Compound, Space group, Functional, Incompressibility [GPa]
Ga2Al4N3P3, Cm, PET-MAD-S 1.6 (machine-learned potential), 125
K2NaP, F-43m, DFT-PBEsol, 20
In3Ga3As4Sb2, P3m1, DFT-PBEsol, 55
CsAs, Cmcm, DFT-PBEsol, 14
Sn2SiGe3, Cm, hybrid DFT (HSE06), 64
NaTlI2, R3m, DFT-PBEsol, 17
ordered Ba1.25Sr0.75Au, Cm, SevenNet-l3i5 (machine-learned potential), 10
Sr2AgGa, Fm-3m, MACE-MPA-0 (machine-learned potential), 27
2H-AuAlO2, P63/mmc, PET-OMAD-S (machine-learned potential), 186
In2Ga3P3Te3, Pmm2, MACE-MPA-0 (machine-learned potential), 46
SrBaMgPAs, Cmc21, DFT-PBEsol, 40
Be4SO7, F-43m, DFT-PBEsol, 204
CdMgZnTe3, Cc, DFT-PBEsol, 42
Co2RuSi2, I4/mmm, PET-OMat-S (machine-learned potential), 197
Mg6ZnSi, Pm-3, DFT-PBEsol, 46
YSi2NbO8, I-4m2, DFT-PBEsol, 207